Ga(C$_3$H$_4$N$_2$)(OH)(H$_2$O)$_4$²⁺ (aq) (octahedral, singlet, ligand bound by 1 ring N, protonated at ring N; ligand, in any protonation state: pyrazole) was studied in B3LYP-D4/C-PCM with no outer waters, where its bond length from Ga to the ligand's ring N equals 2.018 Å, its bond length from Ga to hydroxide equals 1.863 Å, its shortest bond length from Ga to water equals 2.057 Å and its longest bond length from Ga to water equals 2.066 Å. [Ga(C$_3$H$_4$N$_2$)(H$_2$O)$_5$]³⁺ in aqueous solution (octahedral, singlet, ligand bound by 1 ring N, protonated at ring N; ligand, in any protonation state: imidazole) was studied in B3LYP-D4/C-PCM with no outer waters, where its bond length from Ga to the ligand's ring N equals 1.976 Å, its shortest bond length from Ga to water equals 2.014 Å and its longest bond length from Ga to water equals 2.033 Å.